r²SCAN predicts that Ti on Si's site at the Si core of the 90° Shockley partial in SiC (F-43m) (Burgers vector 1/6⟨112⟩, line along ⟨110⟩, glide plane (111), core structure: glide set, with the double-period reconstruction, one defect per 12.3 Å of line) has a shortest interatomic distance from Ti in the bulk crystal (charge state 0) of 2.00 Å, a Löwdin charge of Ti in the bulk, charge state 0 of 1.16 e and a bulk defect relaxation volume (q = 0) of 5.3 Å^3.
r²SCAN gives Ti on C's site at the Lomer edge dislocation in C (Fd-3m) (Burgers vector 1/2⟨110⟩, line along ⟨110⟩, glide plane (001), core structure: 5/7 ring, one defect per 10.1 Å of line) (remark: the crystal between the cell's cores is strongly sheared) a nearest-neighbor distance of Ti at the dislocation core, charge state 0 of 1.88 Å, a Löwdin atomic charge of Ti at the dislocation core (defect charge state 0) of 1.08 e, a separation between the most favourable binding site and the centre of the dislocation core in charge state 0 of 1.2 Å and an excess Voronoi volume of its most stable site in the clean dislocation core, for charge state 0 of 29.4 %.